Computed values

| Compound | System | Functional | Lowest Wiberg bond order from Co to the ligand's carboxyl O | Highest Wiberg bond order from Co to the ligand's carboxyl O | Lowest Wiberg bond order from Co to the ligand's amine N | Highest Wiberg bond order from Co to the ligand's amine N | Wiberg bond order from Co to hydroxide |
|---|---|---|---|---|---|---|---|
| aqueous species Co(C10H12N2O8)(OH)³⁻ | distorted octahedral, quartet, ligand bound by 2 amine N and 3 carboxyl O; ligand, in any protonation state: ethylenediaminetetraacetate | ωB97M-V/SMD//B3LYP-D4 with no outer waters | 0.13 | 0.16 | 0.14 | 0.15 | 0.30 |